DFT results

According to r2SCAN, an O atom (neighbours Ga at 1.83 Å (which has 4 O), Zn at 1.86 Å (4 O), In at 2.04 Å (5 O); 3.11 Å from the defect) at an O vacancy (charge 0; the missing O was bonded to 1 In and 3 Zn; nearest metals In at 1.2 Å, Zn at 2.0 Å, Zn at 2.4 Å, Zn at 2.8 Å and Zn at 3.3 Å) in amorphous indium gallium zinc oxide with an atomic ratio of In:Ga:Zn = 3:1:1 (remark: not checked against measurements; a learned potential made the glass; with the core hole its sign may differ) has an initial-state O 1s binding-energy shift (relative to its element's mean in the defect-free film) of -0.32 eV and an initial-state O 1s binding-energy shift (relative to the same atom without the defect) of -0.71 eV.
At the PBEsol level, LaNiIn (P-62m) (r2SCAN structure) shows a product ρλ of resistivity and mean free path (constant mean free path, along a) of 21.9 ×10⁻¹⁶ Ω m², a product ρλ of resistivity and mean free path (constant mean free path, along c) of 11.3 ×10⁻¹⁶ Ω m² and a product ρλ of resistivity and mean free path (constant mean free path, from the conductivity's mean over directions) of 16.7 ×10⁻¹⁶ Ω m².
At the LAK + Landauer transport level, the hcp Ru(0001) / 7 F atoms per nm² / hcp Ru(0001) junction (listed from the bottom up, close-packed rows parallel) (remark: the same calculation in r2SCAN missed its lab check on sharp joins of pure metals; an idealized interface) shows a specific resistance of 0.670 fΩ m², a mean electron reflection probability of 53.3 % and a Landauer conductance per area of 0.7966 ×10¹⁵ S/m².
At the LAK on r²SCAN geometries level, an In atom (bonded to 5 O and 1 H; to 5 O without the defect; 2.12 Å from the defect) at interstitial H (charge -1; as H on metal; nearest metals In at 1.9 Å, In at 2.1 Å, In at 3.0 Å, Zn at 3.3 Å and Ga at 3.6 Å) in amorphous indium gallium zinc oxide with an atomic ratio of In:Ga:Zn = 4:2:3 (remark: such values missed their lab check, which had only other elements; a learned potential made the glass; usually not the lowest form at this charge) shows a quadrupole coupling C_Q of ¹¹⁵In of -260 MHz.
At the scalar-relativistic r²SCAN level, the Ar + Fe system (two neutral atoms in free space) (lowest-energy state found, zero impact parameter, as a function of c.m. collision energy) (remark: not checked against measurements) shows a distance of closest approach (at 1000 eV) of 0.4835 Å and a distance of closest approach (at 3000 eV) of 0.3241 Å.
At the r2SCAN level, an In atom (with a share of the trapped electrons; neighbours O at 2.13, 2.20, 2.23, 2.35 and 2.46 Å; nearest metal Ga at 2.72 Å; 3.21 Å from the defect) at interstitial H (charge -1; as a hydroxyl; nearest metals Ga at 2.6 Å, Ga at 2.6 Å, Zn at 3.1 Å, Zn at 3.1 Å and Zn at 3.2 Å) in amorphous InGaZnO<sub>4</sub> quenched at 3 K/ps (remark: not checked against measurements; a learned potential made the glass; metals trap two of the electrons, and in HSE06 such forms are almost never as stable as charge +1; includes a lasting rearrangement of the glass; without the cell's charged background, about 0.2 eV higher per unit of positive charge; with the core hole its sign may differ) shows an initial-state In 1s binding-energy shift (relative to its element's mean in the defect-free film) of 0.20 eV and an initial-state In 1s binding-energy shift (relative to the same atom without the defect) of 0.48 eV.
According to r²SCAN+rVV10//rev-vdW-DF2, NbBr4 (C2/m) (remark: not checked against measurements) has a formation energy (from solid Nb and Br₂ gas) of -1.31 eV per atom.
According to LAK on r²SCAN geometries, a Zn atom (bonded to 4 O at 1.96 to 2.13 Å) in In-Zn-O in the amorphous phase (In:Zn at. ratio 1:3) (defect-free quenched configuration #4) (remark: such values missed their lab check; a learned potential made the glass) has a quadrupole coupling C_Q of ⁶⁷Zn of 23.7 MHz.
At the scalar-relativistic r²SCAN level, the Al + S system (two neutral atoms in free space) (lowest-lying state found, unrestricted orbitals) shows an expectation value of S² (1.5 Å apart) of 0.75, an expectation value of S² (1.6 Å apart) of 0.75 and an expectation value of S² (1.8 Å apart) of 0.76.
According to r2SCAN, carbon substituting for oxygen adjacent to an interstitial hydrogen atom in beta-Ga<sub>2</sub>O<sub>3</sub> (C2/m, No. 12) (defect charge +3, O site with CN = 3, host d(O–Ga) = 1.84–1.94 Å) has a Bader charge of O (mean over 2 atoms 1.9 Å from the defect's centre) of -1.19 e, a Bader charge of Ga (one atom 2.1 Å from the defect's centre) of 1.72 e, a Bader charge of Ga (mean over 2 atoms 2.6 Å from the defect's centre) of 1.95 e, a Bader charge of O (mean over 2 atoms 2.6 Å from the defect's centre) of -1.30 e, a Bader charge of Ga (mean over 2 atoms 2.8 Å from the defect's centre) of 1.91 e and a Bader charge of O (one atom 2.9 Å from the defect's centre) of -1.29 e.
At the r2SCAN level, an O atom (bonded to 3 Al at 1.83 to 1.91 Å and 1 Mo at 2.23 Å; 2.2 Å into the amorphous Al2O3 from the electrode's outer plane) in a stack of amorphous Al<sub>2</sub>O<sub>3</sub> MIM capacitor with Mo(110) electrodes (remark: one small model of the interface; the stack has a lower, rebuilt form) shows a Bader charge of O (ground state) of -1.71 e and a gain of electrons on the atom with a core hole (in the bands within about 1 eV of the Fermi level) of -0.01.
According to rev-vdW-DF2, the reaction CCCHCHCCHO* + O* → CCCHCHCCO* + OH* on Mo(111) (remark: this method missed its lab check) has an activation barrier from the separately adsorbed reactants of 1.05 eV.
According to PBEsol ΔSCF on r²SCAN geometries, C on O's site next to F on O's site in HfZrO4 (Pc) (polar orthorhombic phase, Hf and Zr in alternate (001) planes, charge +1, on the O site with 2 Zr at 2.04 to 2.16 Å and 1 Hf at 2.13 Å and the O site with 2 Hf at 2.04 to 2.13 Å and 1 Zr at 2.17 Å, atom: F with 2 Hf at 2.14 to 2.21 Å, 1 Zr at 2.46 Å and 4 O at 2.53 to 2.75 Å, part of the defect) (remark: such values missed their lab check, which had only other elements) has a core-level F 1s binding-energy shift (relative to F on O's site at charge +1) of -0.28 eV.
At the CCSD(T)//ωB97X-D3(BJ) level, gaseous AlMe(OH)2 (name: dihydroxo(methyl)aluminium) (remark: not checked against measurements; the ion is at best metastable) shows an adiabatic electron affinity of -0.07 eV and an anion vertical detachment energy of 0.70 eV.
According to ωB97M-V//ωB97X-D3(BJ), the gas-phase dissociation TiCl3(NMe2) → TiCl2(NMe2) + Cl (remark: not checked against measurements) has a bond dissociation energy at 0 K of 3.93 eV.
At the r²SCAN on r²SCAN+rVV10 geometries level, a Cl atom (bonded to Si; accepting an H bond from N; Cl-Si 2.08 Å; one of 2 alike) of intact adsorbed SiHCl3 on amorphous Si<sub>3</sub>N<sub>4</sub> with NH<sub>2</sub> and NH surface densities of 4.3 and 4.3 nm⁻², respectively (surface concentration Γ = 0.86 nm⁻²) (remark: one small patch, and a learned potential made the glass; the surface is metastable, as it has a lower form) shows a Bader charge of Cl (ground state) of -0.75 e, a Bader charge of Cl (with the core hole, counting its charge) of 0.01 e and an adsorbate's gain of Bader electrons with the core hole (which overstates the charge transfer) of 0.14.